With r2SCAN molecular dynamics, we obtain for a struck B lattice atom in BN [F-43m] (primary knock-on atom with 4 bonds to nitrogen, 0 K simulation cell of 184 atoms, launched roughly 3° off [-1-1-1] and 68° from head-on toward a bonded neighbor, launch line passing 0.2 Å from the nitrogen atom 4.7 Å ahead) a maximum PKA displacement at a recoil energy of 11.9 eV of 1.41 Å, a maximum PKA displacement at a recoil energy of 14.3 eV of 1.62 Å, a maximum PKA displacement at a recoil energy of 17.2 eV of 1.96 Å, a maximum PKA displacement at a recoil energy of 18.8 eV of 2.33 Å, a maximum PKA displacement at a recoil energy of 20.6 eV of 3.14 Å and a maximum PKA displacement at a recoil energy of 22.6 eV of 3.30 Å.